In2Se (space group R-3m), on the lattice of In2S by SOGGA => density of states within about 0.2 eV of the Fermi level 0.358 states/eV per atom
cubic Ba2CrTeO6 (space group Fm-3m, No. 225) by SevenNet-l3i5 (machine-learned potential) => volume 14.0 Å³ per atom
chalcopyrite CuGaS<sub>2</sub>, +0.75% equibiaxial strain in (001) by evGW0@PBEsol => computed band gap 1.85 eV [expt.: unstrained CuGaS2 (I-42d): band gap = 2.33 eV]
MgZnS<sub>2</sub> (space group P-4m2) by DSH => computed smallest direct gap 4.511 eV